Simulation summary

DFT-r2SCAN run on FNp2O4 (R-3m) finished: local magnetic moment on Np = 2.29 μB
DFT-r2SCAN run on Mn2MoPt9 (P4/mmm) finished: magnitude of the Mo spin magnetic moment with spin-orbit coupling = 0.67 μB, magnitude of the Mn spin magnetic moment with spin-orbit coupling = 4.14 μB, total spin magnetization with SOC = 10.70 μB per formula unit
DFT-r2SCAN run on Al4Pd2Zr3 (C2/m) finished: free-carrier plasma energy without interband screening = 2.94 eV, lowest principal unscreened plasma frequency = 2.51 eV, lowest bulk plasmon energy = 15.58 eV, α_s (opaque sample) = 46 %, luminous transmittance of a 10 nm thick film = 27 %, width of the photon-energy range with hyperbolic dispersion = 0.00 eV
r²SCAN+rVV10 run on InLaS2 (R3m) finished: energy above the convex hull = 167 meV/atom, cohesion energy = 4.85 eV atom⁻¹, theoretical density = 4.60 g/cc
DFT-HSE06 run on Ge2N2O (Cc) finished: calculated VBM–CBM gap = 4.25 eV
DFT-r2SCAN run on Ba2CeO6Po (R-3) finished: per-atom electron population of the occupied Ba(5p) states = 5.9, normalized first moment of the occupied Ba 5p projected density of states about the VBM = -11.96 eV, per-atom electron population of the occupied Ce(5d) states = 1.5, normalized first moment of the occupied Ce 5d projected density of states about the VBM = -3.39 eV, per-atom electron population of the occupied Ce(4f) states = 0.9, normalized first moment of the occupied Ce 4f projected density of states about the VBM = -1.89 eV
DFT-r2SCAN run on CaNi2P2 (I4/mmm) finished: calcium electric field gradient (V_zz) = -0.59 ×10²¹ V/m², quadrupole asymmetry parameter for calcium = 0.00, unsigned quadrupole coupling constant (QCC) of Ca = 0.584 MHz, highest NQR transition frequency for Ca = 0.125 MHz, nickel electric field gradient (V_zz) = 1.36 ×10²¹ V/m², quadrupole asymmetry parameter for nickel = 0.00
r²SCAN+rVV10 run on Cs3LiMg2Br8 (P-3m1) finished: unsigned quadrupole coupling constant (QCC) of Mg = 5.14 MHz, highest NQR transition frequency for Mg = 1.54 MHz
DFT-r2SCAN run on AgAu6Cr (P4/mmm) finished: average partial charge on chromium by Bader partitioning = 1.02 e, average partial charge on silver by Bader partitioning = 0.28 e, average partial charge on gold by Bader partitioning = -0.22 e
r²SCAN+U+rVV10 run on I8Mn2Tl3 (C2/m) finished: average partial charge on thallium by Bader partitioning = 0.62 e, average partial charge on manganese by Bader partitioning = 1.17 e, average partial charge on iodine by Bader partitioning = -0.53 e
DFT-r2SCAN run on La3Mg3Y2 (Immm) finished: saturation magnetization = 0.039 T, electron spin polarisation at ε_F = 2 %
DFT-r2SCAN run on Y2GaAs (Cmcm) finished: unscreened plasma frequency = 2.70 eV, root-mean-square Fermi velocity = 4.23 ×10⁵ m/s, ρλ = 31.3 ×10⁻¹⁶ Ω m², smallest intraband plasma frequency = 1.20 eV, maximum plasma frequency = 3.27 eV, resistivity–mean free path product along the best axis = 22.3 ×10⁻¹⁶ Ω m²
DFT-r2SCAN run on AmI3O9 (P21/c) finished: single-crystal elastic constant C11 = 68.2 GPa, single-crystal elastic constant C12 = 24.5 GPa, single-crystal elastic constant C13 = 15.1 GPa, single-crystal elastic constant C22 = 46.7 GPa, single-crystal elastic constant C23 = 8.3 GPa, single-crystal elastic constant C33 = 75.4 GPa
DFT-r2SCAN run on VCr2Rh5 (I4/mmm) finished: E_form = -0.20 eV atom⁻¹
DFT-r2SCAN run on AgCuTi4 (P4/mmm) finished: volume-specific absorption cross-section σ_abs/V of a small sphere in H₂O (400–700 nm) = 14 μm²/μm³, volume-specific absorption cross-section σ_abs/V of a small sphere in H₂O (700–1350 nm) = 3.8 μm²/μm³
DFT-r2SCAN run on Cu2PdZn3 (P4/mmm) finished: absorptive part of the interband relative permittivity at 0.5 eV = 44, absorptive part of the interband relative permittivity at 0.75 eV = 41, absorptive part of the interband relative permittivity at 1 eV = 25, absorptive part of the interband relative permittivity at 1.25 eV = 17, absorptive part of the interband relative permittivity at 1.5 eV = 8.8, absorptive part of the interband relative permittivity at 2 eV = 4.4
DFT-r2SCAN run on Pd3Cu5 (Cmmm) finished: absorptive part of the interband relative permittivity at 3 eV = 10, absorptive part of the interband relative permittivity at 5 eV = 6.0
DFT-r2SCAN run on Cu5ScZn7 (Imm2) finished: DOS(E_F) = 0.41 per eV per atom
DFT-r2SCAN run on GaNbNi (P-6m2) finished: average partial charge on niobium by Bader partitioning = 1.02 e, average partial charge on nickel by Bader partitioning = -0.65 e, average partial charge on gallium by Bader partitioning = -0.37 e
DFT-r2SCAN run on AgLa4Sc (P4/mmm) finished: volume = 32.6 Å^3/atom
DFT-r2SCAN run on Ag2Au6In (C2/m) finished: absorptive part of the interband relative permittivity at 3 eV = 7.1, absorptive part of the interband relative permittivity at 5 eV = 4.3
r²SCAN shifted to the HSE06 gap run on Cs2F6RbRh (Fm-3m) finished: direct optical absorption onset E_onset at 10 μm⁻¹ = 8.07 eV, direct optical absorption coefficient α at λ = 589 nm = 0.00 per μm, limiting efficiency of a 0.5-micrometre-thick solar cell based on the direct absorption spectrum = 0.0 %
r²SCAN+rVV10 run on C14H34B18CoOS4 (P1) finished: single-crystal elastic constant C45 = 1.2 GPa, single-crystal elastic constant C46 = -0.6 GPa, single-crystal elastic constant C56 = 0.3 GPa
r²SCAN+rVV10 run on I3InRb (P-1) finished: electron band mass = 0.99 m_e